{"compound": "tetragonal Cu₂Sn₂U", "space_group": "#129", "method": "r2SCAN", "theoretical density [g/cm3]": 9.71, "formation energy with respect to competing phases [meV/atom]": 25, "cohesive energy E_c [eV/atom]": 4.12, "DOS at the Fermi level [per eV per atom]": 0.55}
{"compound": "Cs2PbF6", "space_group": "P-3m1", "method": "r2SCAN", "E_ST (hole) [eV]": 1.69, "self-trapped hole level depth [eV]": 4.37}
{"compound": "tetragonal Bi₂LaNi", "space_group": "#129", "system": "(101) slab, non-spin-polarized", "method": "r2SCAN", "γ_surf [J/m2]": 0.66}
{"compound": "rhombohedral Ca₂NbO₆Sc", "space_group": "#146", "method": "r2SCAN", "V/N [Å3/atom]": 12.5}
{"compound": "orthorhombic Al₃Zr₂", "space_group": "#43", "method": "r2SCAN", "magnetic moment per atom [μ_B/atom]": 0.00}
{"compound": "trigonal CsHf₂N₃", "space_group": "#164", "method": "r²SCAN+rVV10", "ΔH_f [eV/atom]": -1.56}
{"compound": "cubic BeCs₂O₄Si", "space_group": "#216", "method": "r2SCAN", "clamped-ion permittivity ε_∞ computed with the r2SCAN functional": 3.27}
{"compound": "cubic Ge₂O₃Rb₂", "space_group": "#199", "method": "r2SCAN", "magnetic moment per atom [μ_B/atom]": 0.00}
{"compound": "monoclinic BiNaO₂", "space_group": "#15", "method": "r2SCAN", "clamped-ion permittivity ε_∞ computed with the r2SCAN functional": 4.92}
{"compound": "H2N–Si–O–Si–NH2 dimers at +1.5% strain", "method": "VASP (PBE, half hole)", "ΔBE(Si 2p, right atom) [eV]": 1.60}
{"compound": "orthorhombic BNi", "space_group": "#63", "system": "(130) slab, non-spin-polarized", "method": "PBE", "γ_surf [J/m2]": 1.78}
{"compound": "rhombohedral CsH₃Mg", "space_group": "#166", "method": "r2SCAN", "E_b (hydrogenic donor) [meV]": 108.60, "effective Bohr radius of a hydrogenic donor [angstrom]": 8.4, "total (electronic + ionic) dielectric constant ε_0 for screening of a point charge": 7.9}